{"formula": "Mg2Cu3Sb", "sg": "No. 166", "xc": "PBEsol", "remark": "without LO-TO splitting", "highest Γ-point phonon frequency [cm^-1]": 276}
{"formula": "CaIrRh", "sg": "No. 74", "xc": "HSE06", "remark": "without LO-TO splitting", "highest Γ-point phonon frequency [cm^-1]": 239}
{"formula": "YAsSe4", "sg": "No. 2", "case": "at 0.5 GPa", "xc": "HSE06+D3(BJ)", "remark": "without LO-TO splitting", "highest Γ-point phonon frequency [cm^-1]": 333}
{"formula": "Ga2MoWO8F2", "sg": "No. 115", "case": "-0.8% axial strain in the [100] direction", "xc": "HSE06", "remark": "without LO-TO splitting", "highest Γ-point phonon frequency [cm^-1]": 1056}